Calculated properties

When the reaction O-Mn(C5H5)* + H2O → O-Mn(OH)* + CpH (co-reactant's ligand exchange; following O-H* + MnCp2 → O-Mn(C5H5)* + CpH; the grafted Mn is bonded to one O and one OH of the surface) on α-cristobalite SiO<sub>2</sub>(101) terminated by 4.9 non-geminal single silanol groups per nm² (lateral cell area of 1.63 nm²) is calculated with ωB97M-V//r2SCAN+rVV10 (remark: r2SCAN+rVV10 missed its lab check on barriers; a lower path may exist; the reference surface isn't in its lowest form; the reference surface relaxed to a lower form), the activation barrier (from the adsorbed state) is 0.86 eV, the transition-state energy (relative to the separated reactants) is 0.11 eV, the reverse barrier (from the adsorbed products) is 0.63 eV and the overall barrier (largest rise from any state to a later one, desorption included) is 0.95 eV.